First-principles data

According to optB88-vdW//rev-vdW-DF2, CNCO/Ru(10-15) (remark: the same calculation in rev-vdW-DF2 missed its lab check) has a formation energy with CH4(g), NH3(g), H2O(g) and H2(g) as reference species of 2.95 eV.

According to optB88-vdW//rev-vdW-DF2, atomic H on Cl-precovered Mo(110) (8.9 Cl/nm²) (1.12 nm² cell) (remark: the same calculation in rev-vdW-DF2 missed its lab check on clean surfaces; the layer rearranges into a higher form than its reference, and a lower one may exist) has a formation energy referenced to gas-phase H2 of -0.14 eV and a shift in adsorption energy vs. the clean surface (positive if weaker) of 0.53 eV.

According to DD-PBE0, a peroxide O-O bond arising from self-trapping of holes (net charge +2) in low-density InGaZnO4 glass (ρ = 5.24 g·cm⁻³) (on atoms within a few Å of an O site at the top of the valence band, originally bonded to Ga at 1.88 Å, Zn at 1.90 Å, In at 2.06 Å, Fermi level at the conduction band minimum, against the perfect film) (remark: a learned potential made the glass; not checked against measurements, and a related check on crystals missed; one site in one model) has an E_form, charge state +2 of 4.23 eV.